Simulation summary

formula  theory  remark  result
loss of one H atom from adsorbed CH3C(C)CH3 to the Ru(10-11) surface, leaving CH3C(C)CH2* and H*  harmonic transition-state theory on RPBE//rev-vdW-DF2  -  base-10 logarithm of the forward reaction rate constant in s⁻¹ at 200 °C 8.9; base-10 logarithm of the forward reaction rate constant in s⁻¹ at 300 °C 9.5; base-10 logarithm of the forward reaction rate constant in s⁻¹ at 400 °C 10.0; log10 of the site-normalized backward rate constant in s⁻¹ at unit coverages, 300 °C 7.3
surface reaction MoO(OH)Cl2(ads) + H(ads) → MoOCl2(ads) + H2O(ads) on Mo(111)  harmonic transition-state theory on optB88-vdW//rev-vdW-DF2  the same calculation in rev-vdW-DF2 missed its lab check on barriers; the saddle is only one stage's, and another may be higher; DFT didn't follow the whole path  base-10 logarithm of the per-site forward rate constant in s⁻¹ at 200 °C and unit coverages -6.3; base-10 logarithm of the per-site forward rate constant in s⁻¹ at 300 °C and unit coverages -2.8; base-10 logarithm of the per-site forward rate constant in s⁻¹ at 400 °C and unit coverages -0.4; log10 of the site-normalized backward rate constant in s⁻¹ at unit coverages, 300 °C 5.3